Li₄BaBi₂Te in P4/mmm, tetragonal by r2SCAN+rVV10 => mean atomic volume 26.5 Å³/atom
NaCa₃SbO₆ in C2/c, monoclinic by r²SCAN => mean atomic volume 13.4 Å³/atom
LiZn₅ in Cmmm, orthorhombic by r²SCAN => mean atomic volume 14.1 Å³/atom
Li₁₅Cu₈Sb₆ in R-3m, rhombohedral by r²SCAN => mean atomic volume 15.2 Å³/atom